Simulation summary

Hg2Pb2SSeTe2 (space group Cmm2, no. 35) by DFT-LDA -> E_f -0.1 eV atom⁻¹
CaO3Sn (space group R-3, no. 148) by PBEsol+D3 -> E_f -2.4 eV atom⁻¹
NOSrY (space group P4/mmm, no. 123) by WC -> E_f -2.2 eV atom⁻¹
Cd3Zn5S8 (space group P3m1) by PET-OMat-S (machine-learned potential) -> E_f -0.7 eV atom⁻¹
AlGa4InP4Sb2 (space group P1, no. 1) by SOGGA -> E_f -0.2 eV atom⁻¹
CaHf2O6Pb (space group Imm2, no. 44) by r²SCAN -> E_f -3.2 eV atom⁻¹
BaMgSr2 (space group P4mm, no. 99) by r²SCAN -> E_f 0.0 eV atom⁻¹
HgInNO (space group Pmc21, no. 26) by HSE -> E_f -0.1 eV atom⁻¹
Ba3Ga2O6 (space group I4/mmm, no. 139) by GGA-PBEsol -> E_f -2.4 eV atom⁻¹
GeScZr (space group P4/nmm, no. 129) by HSE -> E_f -0.8 eV atom⁻¹
Cu2Se2SnTe2Zn (space group Fmm2, no. 42) by GGA-PBEsol -> E_f -0.2 eV atom⁻¹
O4SiSr2 (space group P21/m, no. 11) by r²SCAN+rVV10 -> E_f -3.3 eV atom⁻¹ [measured: O4SiSr2 (phase not stated): formation enthalpy -2304.5 kJ/mol (298 K)]
KNaRb2Se2 (space group P4mm, no. 99) by r²SCAN -> E_f -1.1 eV atom⁻¹
RuRh3Au4 (space group C222) by GGA-PBEsol -> E_f 0.3 eV atom⁻¹
AlLiO8Te2 (space group C2/m, no. 12) by SevenNet-0+D3(BJ) (machine-learned potential) -> E_f -1.5 eV atom⁻¹
N2SnZn (space group R3m, no. 160) by MS2 (remark: doubtful: it includes the strain energy of another functional's geometry) -> E_f 0.1 eV atom⁻¹
CoSiV (space group F-43m, no. 216) by HSE -> E_f -0.4 eV atom⁻¹
Ca4Li2NPSe2 (space group I4/mmm, no. 139) by vdW-DF -> E_f -1.4 eV atom⁻¹
Cl5GaH2 (space group P1, no. 1) by r²SCAN+D3(BJ)-ATM -> E_f -1.0 eV atom⁻¹
PtCu (space group P4/nmm) by r²SCAN -> E_f -0.1 eV atom⁻¹
AsBiGe2Te5 (space group Cm, no. 8) by r²SCAN -> E_f 0.0 eV atom⁻¹
Al2B2O7Sr (space group R32, no. 155) by SCAN (remark: doubtful: it includes the strain energy of another functional's geometry) -> E_f -3.1 eV atom⁻¹
B2Ir2LaN (space group I4/mmm, no. 139) by GGA-PBEsol -> E_f -1.0 eV atom⁻¹
Ag3BaGa (space group I4mm, no. 107) by r²SCAN+SOC -> E_f -0.2 eV atom⁻¹